At the r2SCAN+rVV10 level, BaBiS2Te (Pm, monoclinic) shows a signed distance to the hull of all other phases (positive above) of 60 meV atom⁻¹.
According to r2SCAN, CsMn2N2 (I4/mmm, tetragonal) has a signed distance to the hull of all other phases (positive above) of 19 meV atom⁻¹ and a DOS at the Fermi level of 0.90 per eV per atom.
According to vdW-DF-cx, H2MgO2 (Cm, monoclinic) has a signed distance to the hull of all other phases (positive above) of 8 meV atom⁻¹.
According to r2SCAN+rVV10, ordered K0.5Na0.5AlS2 (P21, monoclinic) has a signed distance to the hull of all other phases (positive above) of 35 meV atom⁻¹.